DFT results

At the DFT (PBEsol) level, BAlAs₂ [Pmm2, No. 25] (-1.5% biaxial strain parallel to (001)) shows an energy relative to the unstrained structure of 4.429 meV per atom and an average in-plane normal stress (+ tensile, − compressive) of -2.720 GPa.